DFT results

r²SCAN gives N substituting for O in Y4O [Pm-3m] (1 in 8) a substitution energy of 2.80 eV.